Q: What does r2SCAN meta-GGA give for B migration by the interstitial mechanism in VSi2 (P6222) (remark: not checked against measurements; reaching this path from the most stable site may cost more)?
A: The migration barrier for 3D diffusion without ZPE correction is 2.43 eV and the 3D migration energy barrier E_m with zero-point correction is 2.39 eV.

Q: What does r2SCAN meta-GGA give for migration of the Ar interstitial in Ru2Al3 (I4/mmm, No. 139) (remark: not checked against measurements; the small cell strains the interstitial, raising its energy; the small cell strains the saddle, raising its energy; a lower path may have been missed)?
A: The migration barrier for 3D diffusion without ZPE correction is 2.01 eV and the 3D migration energy barrier E_m with zero-point correction is 2.00 eV.

Q: What does RPBE on rescaled r2SCAN geometries give for P migration by the interstitial mechanism in Ni2Si (Pnma) (at rest P takes a site of Si and pushes that atom out) (remark: not checked against measurements; the lowest interstitial has a host atom off its site, which may take a high barrier to reach; in the undisturbed crystal it would dissolve less, bind to vacancies more strongly and perhaps move faster; the small cell strains the saddle, raising its energy; reaching this path from the most stable site may cost more)?
A: The migration barrier for 3D diffusion without ZPE correction is 0.73 eV and the energy barrier to diffusion in 3D with zero-point vibrational energy from r2SCAN is 0.71 eV.

Q: What does PBEsol on rescaled r2SCAN geometries give for migration of the Ar interstitial in ZrN (Fm-3m, No. 225) (in its equilibrium configuration Ar kicks out a host N atom and occupies its site) (remark: not checked against measurements; the small cell strains the interstitial, raising its energy; the small cell strains the saddle, raising its energy)?
A: The migration barrier for 3D diffusion without ZPE correction is 1.35 eV and the energy barrier to diffusion in 3D with zero-point vibrational energy from r2SCAN is 1.34 eV.

Task: estimate the RPBE on rescaled r2SCAN geometries result for migration of the S interstitial in PtAl2 (Fm-3m, No. 225) (in its equilibrium configuration S kicks out a host Pt atom and occupies its site) (remark: not checked against measurements; the lowest interstitial has a host atom off its site, which may take a high barrier to reach; in the undisturbed crystal it would dissolve less, bind to vacancies much more strongly and perhaps move faster).
Answer: migration barrier for 3D diffusion without ZPE correction 1.96 eV and energy barrier to diffusion in 3D with zero-point vibrational energy from r2SCAN 1.97 eV

Task: estimate the RPBE on rescaled r2SCAN geometries result for Br migration by the interstitial mechanism in TaN (P-6m2) (at rest Br takes a site of N and pushes that atom out) (remark: not checked against measurements; the small cell strains the interstitial, raising its energy; the small cell strains the saddle, raising its energy; a lower path may have been missed; reaching this path from the most stable site may cost more).
Answer: migration barrier for 3D diffusion without ZPE correction 5.35 eV and energy barrier to diffusion in 3D with zero-point vibrational energy from r2SCAN 5.33 eV

Q: What does r2SCAN+rVV10 on rescaled r2SCAN geometries give for migration of the Ar interstitial in IrAl (Pm-3m, No. 221) (remark: not checked against measurements; the real crystal is probably full of vacancies, unlike this ideal one; the small cell strains the interstitial, raising its energy; the small cell strains the saddle, raising its energy)?
A: The migration barrier for 3D diffusion without ZPE correction is 0.46 eV and the energy barrier to diffusion in 3D with zero-point vibrational energy from r2SCAN is 0.45 eV.

Task: estimate the r2SCAN meta-GGA result for Ar migration by the interstitial mechanism in W (Im-3m) (remark: not checked against measurements; the small cell strains the interstitial, raising its energy; the small cell strains the saddle, raising its energy).
Answer: migration barrier for 3D diffusion without ZPE correction 0.31 eV and 3D migration energy barrier E_m with zero-point correction 0.29 eV